Calculated properties

PET-MAD-S 1.6 (machine-learned potential) run on Nb2Pd3Pt3 (C222) finished: E_form = -0.57 eV per atom